{"compound": "MgWCl6", "space_group": "R-3", "method": "GGA-PBEsol", "formation energy [eV per atom]": -1.1}
{"compound": "Hf2Ti2CN3", "space_group": "P3m1", "method": "r²SCAN", "theoretical E_g [eV]": 0.0}
{"compound": "bcc lead", "method": "HSE12s", "electronic DOS in a window of about ±0.2 eV centered on the Fermi energy [states/eV per atom]": 0.540, "average band velocity magnitude at E_F [10⁵ m/s]": 14.68}
{"compound": "Ag3SO4F", "space_group": "P-43m, No. 215", "method": "r2SCAN+D4", "hole effective mass (harmonic mean over directions) [m_e]": 1.346}
{"compound": "Pb3CdSnS5 (lead cadmium tin sulfide)", "space_group": "R3m, No. 160", "method": "RS-DDH", "theoretical lowest direct band-gap energy E_dir [eV]": 0.644}
{"compound": "CaLaNiCu intermetallic", "space_group": "Amm2, No. 38", "method": "HSE", "electronic DOS in a window of about ±0.2 eV centered on the Fermi energy [states/eV per atom]": 0.595, "average band velocity magnitude at E_F [10⁵ m/s]": 3.982}
{"compound": "Pb3S2Cl2", "space_group": "C2/m, No. 12", "method": "r²SCAN", "direction-averaged optical dielectric constant": 5.995, "long-wavelength refractive index n_∞ averaged over polarisation directions": 2.448}
{"compound": "ZnBeSeTe", "space_group": "P3m1, No. 156", "method": "GGA-PBEsol", "volume [Å3/atom]": 22}
{"compound": "ReAlPb", "space_group": "P4/nmm", "method": "PET-OMAD-S (machine-learned potential)", "volume [Å3/atom]": 19}
{"compound": "Ga7P3Bi2Sb2", "space_group": "R3m, No. 160", "method": "PET-OMAD-S (machine-learned potential)", "wavenumber of the lowest-lying optical phonon at the Brillouin zone centre (negative if imaginary) [cm⁻¹]": 22.07}
{"compound": "ordered In0.6Al0.4As0.2Sb0.8", "space_group": "R3m, No. 160", "system": "-0.5% biaxial strain in the (0001) plane", "method": "GGA-PBEsol", "wavenumber of the lowest-lying optical phonon at the Brillouin zone centre (negative if imaginary) [cm⁻¹]": 26.86}
{"compound": "TaV2 intermetallic", "space_group": "Cmcm, No. 63", "method": "PET-OMAD-S (machine-learned potential)", "wavenumber of the lowest-lying optical phonon at the Brillouin zone centre (negative if imaginary) [cm⁻¹]": 99.72}
{"compound": "ordered Ba0.5Sr1.5MgP2", "space_group": "Cm, No. 8", "method": "GW (G0W0 from r2SCAN)", "theoretical lowest direct band-gap energy E_dir [eV]": 2.217}
{"compound": "La2SnSe (lanthanum tin selenide)", "space_group": "P4/mmm, No. 123", "method": "mBEEF", "electronic DOS in a window of about ±0.2 eV centered on the Fermi energy [states/eV per atom]": 0.211, "average band velocity magnitude at E_F [10⁵ m/s]": 5.038}
{"compound": "ordered Mg0.75Zn0.25O", "space_group": "Pm-3m, No. 221", "system": "at 5 GPa", "method": "GGA-PBEsol", "remark": "without LO-TO splitting", "top zone-centre optical mode [cm⁻¹]": 537}
{"compound": "InTl2 intermetallic", "space_group": "I4/mmm, No. 139", "method": "rMS-RPBEl", "volume [Å3/atom]": 29}